When AgPtIrO6 in P-31c is calculated with r²SCAN, the Ag 4d contribution to N(EF) in states per eV per Ag atom is 0.47, the Pt 5d contribution to N(EF) in states per eV per Pt atom is 0.38, the Ir 5d contribution to N(EF) in states per eV per Ir atom is 0.55 and the O 2p contribution to N(EF) in states per eV per O atom is 0.25.
When Rb2NpI2Br4 in I4/mmm is calculated with r2SCAN+U, the formation enthalpy is -1.71 eV atom⁻¹.
We ran r²SCAN on TiPaTlO5 in C2/c, #15 and found that its formation enthalpy is -3.06 eV atom⁻¹.
When CuK2Cs3Sb2 in R-3m, #166 is calculated with r2SCAN+rVV10 shifted to the HSE06 gap, the zero-frequency electronic refractive index is 2.50, the high-frequency relative permittivity is 6.25, the refractive index at a wavelength of 589 nm is 3.09, the birefringence in the long-wavelength limit is 0.258, the refractive-index anisotropy at 589 nm is 0.576 and the direct-transition absorption onset at α = 1 × 10⁴ cm⁻¹ is 2.15 eV.
When rubidium cobalt trichloride (RbCoCl3) in P63/mmc, #194 is calculated with r2SCAN+U+rVV10, the per-atom electron population of the occupied Rb(4p) states is 6.0, the occupied Rb 4p band center relative to the valence band maximum is -9.07 eV, the per-atom electron population of the occupied Co(3d) states is 7.2, the occupied Co 3d band center relative to the valence band maximum is -3.01 eV, the per-atom electron population of the occupied Cl(3p) states is 5.6 and the occupied Cl 3p band center relative to the valence band maximum is -1.95 eV.
When W3CsCl9 in P-3, #147 is calculated with r2SCAN+U+rVV10, the principal EFG component Vzz at the Cs site is 2.42 ×10²¹ V/m², the ηQ(Cs) is 0.20, the Cs quadrupolar coupling constant CQ (absolute value) is 0.200 MHz, the highest zero-field quadrupole resonance frequency of the Cs nuclei is 0.043 MHz, the principal EFG component Vzz at the W site is 11.7 ×10²¹ V/m² and the ηQ(W) is 0.79.
We ran r²SCAN on Sn4Rh3NiCa2 in P-4m2, #115 and found that its Drude plasma frequency is 4.02 eV, its rms band velocity at the Fermi level is 4.37 ×10⁵ m/s, its ρ0λ product is 14.2 ×10⁻¹⁶ Ω m², its minimum plasma frequency is 2.89 eV, its max. plasma freq. is 4.48 eV and its ρ0λ along the best axis is 11.3 ×10⁻¹⁶ Ω m².
When KAgReCl6 in P-31c is calculated with r2SCAN+rVV10 shifted to the HSE06 gap, the direct-transition absorption onset at α = 1 × 10⁴ cm⁻¹ is 2.96 eV, the computed optical absorption onset relative to Eg is 0.09 eV, the direct-transition absorption onset at α = 10 × 10⁴ cm⁻¹ is 3.14 eV, the coefficient of direct absorption for 589 nm light is 0.00 per μm and the ideal PCE at 0.5 μm absorber thickness (direct transitions only) is 4.7 %.
When Zr4GaC2As in P-6m2 is calculated with r²SCAN, the principal EFG component Vzz at the As site is -4.81 ×10²¹ V/m², the ηQ(As) is 0.00, the As quadrupolar coupling constant CQ (absolute value) is 36.2 MHz and the highest zero-field quadrupole resonance frequency of the As nuclei is 18.1 MHz.
When Ir3RhSr2Si4 in P-4m2, #115 is calculated with r²SCAN, the real part of the dielectric function at 633 nm is -5.9 and the absorptive part ε2 of the complex permittivity for 633 nm light is 12.
We ran r²SCAN on Fe2Y7Te2 in Imm2, #44 and found that its magnitude of ms(Fe) with SOC is 2.58 μB.
We ran r²SCAN on AsP2BrO8 in C2/m, #12 and found that its principal EFG component Vzz at the As site is -3.05 ×10²¹ V/m², its ηQ(As) is 0.44, its As quadrupolar coupling constant CQ (absolute value) is 22.9 MHz, its highest zero-field quadrupole resonance frequency of the As nuclei is 11.8 MHz, its principal EFG component Vzz at the P site is -3.60 ×10²¹ V/m² and its ηQ(P) is 0.42.